{"formula": "InAl2Sb3", "sg": "P3m1, #156", "case": "at 3 GPa", "xc": "HSE06@PBE", "computed band gap [eV]": 1.47}
{"formula": "ZrSSe", "case": "freestanding sheet", "xc": "PBE", "computed band gap [eV]": 0.64}
{"formula": "ZnSiO3", "sg": "R32, #155", "xc": "r²SCAN", "computed band gap [eV]": 3.96}
{"formula": "rutile (TiO2)", "case": "(100) plane strained biaxially by +1.5%, remaining dimensions unchanged", "experimental value": "unstrained TiO2 (rutile, P42/mnm): band gap 3.01 eV", "xc": "HSE06", "computed band gap [eV]": 3.29}